Calculated properties

r2SCAN+rVV10 gives triclinic C13H13Cl4N2OSb in P-1, triclinic a distance between the nearest hydrogen and oxygen atoms of 0.97 Å, a distance between the nearest nitrogen and hydrogen atoms of 1.05 Å, a distance between the nearest hydrogen and carbon atoms of 1.08 Å, a distance between the nearest nitrogen and carbon atoms of 1.32 Å, a smallest carbon–carbon separation d_min of 1.36 Å and a distance between the nearest hydrogen and chlorine atoms of 2.14 Å. r²SCAN gives orthorhombic Au3Ba3Zn8 in Immm, orthorhombic a smallest zinc–zinc separation d_min of 2.52 Å, a distance between the nearest gold and zinc atoms of 2.57 Å and a distance between the nearest barium and gold atoms of 3.20 Å. r2SCAN+rVV10 predicts that monoclinic C12H8CuN6O7 in C2/c, monoclinic has a distance between the nearest carbon and hydrogen atoms of 1.08 Å, a distance between the nearest oxygen and nitrogen atoms of 1.23 Å, a distance between the nearest carbon and nitrogen atoms of 1.30 Å, a distance between the nearest carbon and oxygen atoms of 1.35 Å and a distance between the nearest copper and nitrogen atoms of 1.97 Å. r²SCAN gives Nb2NiRh3 in Cmmm a distance between the nearest niobium and rhodium atoms of 2.62 Å and a distance between the nearest niobium and nickel atoms of 2.68 Å. r²SCAN gives Tl2AmP4O12 in I-4 a distance between the nearest phosphorus and oxygen atoms of 1.48 Å, a distance between the nearest americium and oxygen atoms of 2.56 Å and a distance between the nearest thallium and oxygen atoms of 2.88 Å. r2SCAN+U gives trigonal CrO6PaSi in P-31c, trigonal a distance between the nearest silicon and oxygen atoms of 1.81 Å, a distance between the nearest chromium and oxygen atoms of 2.05 Å and a distance between the nearest protactinium and oxygen atoms of 2.17 Å. r2SCAN+rVV10 predicts that GeCl4 in P21/c has a distance between the nearest germanium and chlorine atoms of 2.11 Å. r²SCAN predicts that orthorhombic NiSc2Y in Immm, orthorhombic has a distance between the nearest scandium and nickel atoms of 2.65 Å and a distance between the nearest yttrium and nickel atoms of 3.03 Å. r²SCAN predicts that rhombohedral BaO6Sr2Te in R-3, rhombohedral has a distance between the nearest tellurium and oxygen atoms of 1.94 Å, a distance between the nearest strontium and oxygen atoms of 2.50 Å and a distance between the nearest barium and oxygen atoms of 2.61 Å. r²SCAN predicts that monoclinic GeRuSc2Si in C2/m, monoclinic has a distance between the nearest ruthenium and silicon atoms of 2.33 Å, a distance between the nearest ruthenium and germanium atoms of 2.57 Å, a distance between the nearest scandium and silicon atoms of 2.76 Å and a distance between the nearest scandium and germanium atoms of 2.79 Å. r²SCAN predicts that TlMo3Se3 in P63/m has a distance between the nearest molybdenum and selenium atoms of 2.62 Å and a distance between the nearest thallium and selenium atoms of 3.47 Å. r2SCAN+U gives triclinic O9Pu3Rb in P-1, triclinic a distance between the nearest plutonium and oxygen atoms of 1.86 Å and a distance between the nearest rubidium and oxygen atoms of 3.48 Å.